First-principles data

VCoNiSi6 (No. 107), (001) plane strained biaxially by +2% / revTPSS / density of states within about 0.2 eV of the Fermi energy: 0.350 states/eV per atom
beta-silicon nitride (No. 176), (0001) plane strained biaxially by +0.75% / PBE / calculated Eg (direct): 4.499 eV [measured: unstrained Si3N4 (c (cubic), Fd-3m): band gap = 4.8 eV]